Calculations on Ni(iPr-dad)2 adsorbed on Al/Ni-terminated NiAl(110) (iPr-dad: 1,4-diisopropyl-1,4-diazabutadiene) with r²SCAN+rVV10//rev-vdW-DF2 (remark: the same calculation in rev-vdW-DF2 missed its lab check on binding energies) yield a harmonic free energy of adsorption at 10 Pa (200 °C) of 0.24 eV, a harmonic free energy of adsorption at 10 Pa (300 °C) of 0.53 eV and a harmonic free energy of adsorption at 10 Pa (400 °C) of 0.82 eV.
With LAK on r²SCAN geometries, we obtain for an O atom (bonded to 3 In and 1 Zn; 2.90 Å from the defect) at interstitial H (charge -1; as H on metal; nearest metals In at 1.9 Å, In at 1.9 Å, In at 3.0 Å, In at 3.1 Å and In at 3.4 Å) in a-InZnO (In:Zn = 2:1) (remark: such values missed their lab check; a learned potential made the glass; the structure isn't a minimum in HSE06; usually not the lowest form at this charge) a quadrupole coupling C_Q of ¹⁷O of -0.95 MHz.
With HSE06 ΔSCF on r²SCAN geometries, we obtain for Bi substituting for Al in alpha-alumina [R-3c] (charge 0, atom: O with 4 Al at 1.87 to 2.05 Å, 3.1 Å from the defect) (remark: such values missed their lab check) a core-level O 1s binding-energy shift (relative to the perfect crystal) of 0.02 eV.
Calculations on the band of the O-H stretch of OH bonded to Hf and Si (one mode per cell) at the reacting site after the step Hf-O-H* + SiCl4 → Hf-O-SiCl3* + HCl (earlier: HfCl4 binds at O-H and loses Cl as HCl, then H2O replaces the grafted group's Cl with OH, releasing HCl (three times)) on α-cristobalite SiO2(101) surface with 4.9 single silanol groups per nm² (cell covering 1.6 square nanometres) with GGA-PBEsol (remark: such values missed their lab check in r2SCAN+rVV10; the product may have lower forms) yield a harmonic wavenumber of 3544 cm-1.
With ωB97M-V/C-PCM//B3LYP-D4, we obtain for aqueous-phase silicon–oxygen bond scission by OH⁻ in silicon oxynitride modeled as the Si(NH2)2(OH)-OSiH3 cluster (with 3 extra explicit water molecules and 1 M etchant, via an associative route) (remark: this method missed its lab check) a Gibbs energy barrier at 25 °C (largest rise from the reactants or any minimum reached first) of 49.4 kJ/mol and a log10 of the Eyring rate per bond in s⁻¹ (25 °C, 1 mol/L of etchant) of 4.1.
With GGA-PBEsol, we obtain for wurtzite Al0.75Sc0.25N with O on 6.25% of the anion sites and compensating vacancies on 2.08% of the cation sites ((0001) film at +2% biaxial strain, one quasi-random Al35Sc12N45O3 cell, single domain) (remark: not checked against measurements) an elastic constant C11 of 280 GPa, an elastic constant C12 of 125 GPa, an elastic constant C13 of 116 GPa, an elastic constant C33 of 177 GPa and an elastic constant C44 of 105 GPa.
Calculations on the gas-phase dissociative electron attachment e⁻ + TiCl3Br → TiCl2Br + Cl⁻ with PBE0-D3(BJ)//ωB97X-D3(BJ) (remark: not checked against measurements) yield a thermochemical threshold energy at 0 K of 0.28 eV.
Calculations on the reaction SiH2OH* → SiH2* + OH* on Ru/Si-terminated CsCl-type RuSi(110) with harmonic transition-state theory on RPBE//rev-vdW-DF2 (remark: the saddle is mainly another motion than the bond's breaking) yield a log10 of the forward rate constant in s⁻¹ (200 °C) of -1.5, a log10 of the forward rate constant in s⁻¹ (300 °C) of 1.1, a log10 of the forward rate constant in s⁻¹ (400 °C) of 2.9 and a log10 of the backward rate constant in s⁻¹ (300 °C, per site at unit coverages) of 8.4.